{"compound": "barium-doped HfO₂ in the polar Pca2_1 phase, Ba on 3.12% of cation sites with compensating V_O on 1.56% of O sites", "system": "Hf₃₁BaO₆₃ SQS (one configuration), (111) film strained biaxially by -2%, collective polarization reversal with role reversal of polar and spacer layers", "method": "DFT (PBEsol)", "remark": "the same calculation in r2SCAN+rVV10 missed its lab check; real films switch at far lower fields", "intrinsic coercive field from the maximum slope of the switching path, forward [MV/cm]": 14.4, "intrinsic switching field from the maximum slope of the energy path, backward [MV/cm]": 9.2}
{"compound": "Y-substituted polar orthorhombic ZrO₂ with Y on 6.25% of cation sites, having compensating vacancies on 1.56% and uncompensated vacancies on 1.56% of its O sites", "system": "zero stress, one Zr₃₀Y₂O₆₂ SQS supercell, coherent switching, oxygen moving across the cation planes, Pbcm pathway", "method": "DFT (LDA)", "remark": "the same calculation in r2SCAN+rVV10 missed its lab check; real films switch at far lower fields", "intrinsic coercive field from the maximum slope of the switching path, forward [MV/cm]": 14.3, "intrinsic switching field from the maximum slope of the energy path, backward [MV/cm]": 13.4}
{"compound": "wurtzite AlN doped with 8.33% La on the cation sites", "system": "(0001) film, +3% biaxial strain, Al₄₄La₄N₄₈ SQS cell, homogeneous polarization switching via the h-BN-like structure", "method": "r2SCAN+rVV10", "remark": "this method missed its lab check; real films switch at far lower fields", "intrinsic coercive field from the maximum slope of the switching path, forward [MV/cm]": 24.5, "intrinsic switching field from the maximum slope of the energy path, backward [MV/cm]": 23.9}
{"compound": "wurtzite GaN doped with 8.33% Y on the cation sites", "system": "fully relaxed, one Ga₄₄Y₄N₄₈ SQS, uniform switching through the layered hexagonal (P6_3/mmc) structure", "method": "r2SCAN+rVV10", "remark": "this method missed its lab check; real films switch at far lower fields", "intrinsic coercive field from the maximum slope of the switching path, forward [MV/cm]": 36.3, "intrinsic switching field from the maximum slope of the energy path, backward [MV/cm]": 36.2}
{"compound": "polar orthorhombic (Pca21) ZrO2", "system": "(001) film at +2% biaxial strain, uniform polarization reversal with oxygen crossing the cation planes, through Pbcm", "method": "DFT (r2SCAN)", "remark": "the same calculation in r2SCAN+rVV10 missed its lab check; real films switch at far lower fields", "intrinsic coercive field from the maximum slope of the switching path, forward [MV/cm]": 14.6, "intrinsic switching field from the maximum slope of the energy path, backward [MV/cm]": 14.6}
{"compound": "HfO₂, polar orthorhombic phase (Pca21)", "system": "stress-free, uniform polarization reversal with oxygen crossing the cation planes, through Pbcm", "method": "r2SCAN+rVV10", "remark": "this method missed its lab check; real films switch at far lower fields", "intrinsic coercive field from the maximum slope of the switching path, forward [MV/cm]": 17.5, "intrinsic switching field from the maximum slope of the energy path, backward [MV/cm]": 17.5}
{"compound": "calcium-doped Hf₀.₅Zr₀.₅O₂ in the polar Pca2_1 phase, Ca on 3.12% of cation sites with compensating V_O on 1.56% of O sites", "system": "(111) film, +1% biaxial strain, Zr₁₆Hf₁₅CaO₆₃ SQS cell, homogeneous polarization switching via Pbcm with O crossing the cation planes", "method": "DFT (r2SCAN)", "remark": "the same calculation in r2SCAN+rVV10 missed its lab check; real films switch at far lower fields", "intrinsic coercive field from the maximum slope of the switching path, forward [MV/cm]": 18.5, "intrinsic switching field from the maximum slope of the energy path, backward [MV/cm]": 17.4}
{"compound": "indium-doped Hf₀.₅Zr₀.₅O₂ in the polar Pca2_1 phase, In on 12.5% of cation sites with compensating V_O on 3.12% of O sites", "system": "zero stress, one Hf₁₄Zr₁₄In₄O₆₂ SQS supercell, coherent switching, oxygen moving across the cation planes, Pbcm pathway", "method": "DFT (r2SCAN)", "remark": "the same calculation in r2SCAN+rVV10 missed its lab check; real films switch at far lower fields", "intrinsic coercive field from the maximum slope of the switching path, forward [MV/cm]": 19.3, "intrinsic switching field from the maximum slope of the energy path, backward [MV/cm]": 20.8}
{"compound": "antimony-doped ZrO₂ in the polar Pca2_1 phase, Sb on 6.25% of cation sites with compensating V_O on 1.56% of O sites", "system": "cell relaxed to zero stress, single Zr₃₀Sb₂O₆₃ SQS, all units switched together via the tetragonal structure", "method": "r2SCAN+rVV10", "remark": "this method missed its lab check; real films switch at far lower fields", "intrinsic coercive field from the maximum slope of the switching path, forward [MV/cm]": 13.9, "intrinsic switching field from the maximum slope of the energy path, backward [MV/cm]": 5.7}
{"compound": "charge-compensated Gd/Ga co-doped polar orthorhombic ZrO₂ (Pca2_1) with Gd on 3.12% and Ga on 3.12% of cation sites and vacancies on 1.56% of O sites", "system": "zero stress, one Zr₃₀GdGaO₆₃ SQS supercell, coherent switching, oxygen moving across the cation planes, Pbcm pathway", "method": "DFT (LDA)", "remark": "the same calculation in r2SCAN+rVV10 missed its lab check; real films switch at far lower fields", "intrinsic coercive field from the maximum slope of the switching path, forward [MV/cm]": 14.6, "intrinsic switching field from the maximum slope of the energy path, backward [MV/cm]": 13.7}
{"compound": "wurtzite AlN doped with 8.33% In on the cation sites", "system": "(0001) film, +1% biaxial strain, Al₄₄In₄N₄₈ SQS cell, homogeneous polarization switching via the h-BN-like structure", "method": "DFT (LDA)", "remark": "the same calculation in r2SCAN+rVV10 missed its lab check; real films switch at far lower fields", "intrinsic coercive field from the maximum slope of the switching path, forward [MV/cm]": 33.8, "intrinsic switching field from the maximum slope of the energy path, backward [MV/cm]": 34.0}
{"compound": "wurtzite Al₀.₆₇Sc₀.₃₃N co-doped with Ti on 2.08% of cation sites and C on 2.08% of anion sites", "system": "fully relaxed, one Al₃₁Sc₁₆TiCN₄₇ SQS, uniform switching through the layered hexagonal (P6_3/mmc) structure", "method": "r2SCAN+rVV10", "remark": "this method missed its lab check; real films switch at far lower fields", "intrinsic coercive field from the maximum slope of the switching path, forward [MV/cm]": 11.9, "intrinsic switching field from the maximum slope of the energy path, backward [MV/cm]": 11.5}